First-principles data

At the DFT-HSE06 level, Ag2GeSTe2 (Cmc21) shows a calculated energy band gap of 0.72 eV. At the N12-SX level, tetragonal lead(II) titanate (+4.5% shear strain between [110] and [001]) shows a calculated energy band gap of 3.26 eV.